Simulation summary

* B2 S4 Sn1 [P2₁/c, no. 14]: HSE06 computed direct gap Eg^dir 2.44 eV, computed band gap with SOC 2.41 eV, computed lowest direct bandgap including spin-orbit interaction 2.41 eV
* Ag3 As2 Mg1 O8 [P1, no. 1]: r2SCAN electric field gradient Vzz at Mg 1.70 ×10²¹ V/m², EFG asymmetry parameter η at the Mg site 0.29, magnitude of the Mg quadrupole coupling constant 8.18 MHz, highest ν_NQR(Mg) 2.42 MHz